DFT results

Task: estimate the DFT-PBEsol result for ordered W₀.₂₅Mo₀.₇₅Ru (No. 187).
Answer: theoretical band gap 0.00 eV

Q: What does DFT (LDA) give for ordered PdSi₀.₅Ge₀.₅S₄ (No. 2)?
A: The volume is 17.7 Å³/atom.

Q: What does rigid-ion Morse (force field) give for K2NiF4-type Ca₂O₄Si (+1.5% shear strain between [001] and [100])?
A: The energy relative to the unstrained cell is 0.623 meV/atom and the shear stress is 1.209 GPa.

Q: What does DFT-PBEsol give for AgCsPo (No. 129) (+3% biaxial strain in the (001) plane)?
A: The volume is 37.5 Å³/atom.

Task: estimate the r2SCAN+rVV10 result for CoFeNi₄Pt₂ (No. 21).
Answer: net moment 1.15 μB/atom

Q: What does DFT (r2SCAN) give for BCu₂GaSe₄ (No. 82)?
A: The theoretical band gap is 1.29 eV.

Task: estimate the DFT (r2SCAN) result for Cd₂Ir₃MgRu₃Ti₃ (No. 44).
Answer: density 11.67 g/cm³, mean distance to the nearest neighbour 2.664 Å, lattice constant a 4.392 Å, lattice constant b 13.19 Å, lattice constant c 6.255 Å and mean distance from Mg to its 8 nearest neighbours 2.649 Å

Q: What does CHGNet 0.3.0 (machine-learned potential) give for Au₅Ta (No. 12) (+3% biaxial strain in the (001) plane)?
A: The energy relative to the unstrained cell is 4.690 meV/atom and the mean in-plane stress, positive in tension is 0.839 GPa.

Q: What does optB88-vdW give for GeS2 (Pnnm) (remark: without LO-TO splitting)?
A: The top optical phonon is 438 cm-1.

Task: estimate the PET-OMAD-S+D3(BJ) (machine-learned potential) result for BiSb₃Te₆ (No. 6).
Answer: energy of formation -0.15 eV/atom

Q: What does GAM give for ordered Ba₂GeSe₀.₅S₃.₅ (No. 1)?
A: The theoretical smallest direct gap is 2.542 eV.

Task: estimate the PET-MAD-S 1.6 (machine-learned potential) result for Rb2Li3I5 (C2/m).
Answer: energy of formation -1.65 eV/atom

Q: What does hybrid DFT (HSE06) give for Mg3Mn2HgS6 (P3m1) (remark: not the ground state)?
A: The density is 3.428 g/cm³, the mean distance to the nearest neighbour is 2.460 Å, the lattice constant a is 4.061 Å, the lattice constant c is 19.53 Å and the mean distance from the Mn site to its 4 nearest neighbours is 2.458 Å.

Task: estimate the r2SCAN+SOC result for O₂STb₂ (No. 164).
Answer: net moment 2.39 μB/atom

Q: What does DFT (r2SCAN) give for AlI₆In₂Rb (No. 146)?
A: The energy of formation is -0.93 eV/atom.

Q: What does hybrid DFT (HSE06) give for Li₂S₃Si (No. 9)?
A: The volume is 19.5 Å³/atom.

Task: estimate the hybrid DFT (HSE06) result for Sr2CaBN3 (P4/mmm).
Answer: theoretical band gap 1.72 eV

Task: estimate the HSE06+D3(BJ) result for MoS₄Zr (No. 8).
Answer: lowest optical phonon at the zone centre (negative if imaginary) 113.4 cm⁻¹

Task: estimate the TM result for GeLaMgPd₂ (No. 119).
Answer: density of states within about 0.2 eV of the Fermi level 0.648 states/eV per atom

Q: What does DFT-PBEsol give for CdGe₂Ir₂ (No. 139)?
A: The volume is 17.2 Å³/atom.

Q: What does DFT-PBEsol give for Mg2C3 (C2/m) (+3.6% uniaxial strain along [001]) (remark: without LO-TO splitting)?
A: The top optical phonon is 1716 cm-1.

Q: What does DFT (r2SCAN) give for AsRuSe (No. 14)?
A: The lowest optical phonon at the zone centre (negative if imaginary) is 120.4 cm⁻¹, the mean lattice thermal conductivity at 300 K is 27.31 W/(m K) and the mean lattice thermal conductivity at 300 K with a single isotope of each element is 30.26 W/(m K).

Task: estimate the SevenNet-l3i5 (machine-learned potential) result for Rh₃SbZn₂ (No. 164).
Answer: energy of formation -0.42 eV/atom

Q: What does hybrid DFT (HSE06) give for NbPdPt (No. 107) (remark: doubtful: differences from other cells or methods may come from unequal k-meshes, smearings or other settings; without LO-TO splitting)?
A: The top optical phonon is 207 cm-1.